PBE+D3(BJ) run on ReMoSe4 (Cm), ultrathin sheet, 1 layer finished: cleavage energy Ecl = 0.58 J/m²
DFT (PBEsol) run on Zr2V2GeSi (P4mm), neutral V interstitial, 24-atom cell finished: electronic density of states near the Fermi level (within about 0.4 eV) = 0.572 states/eV per atom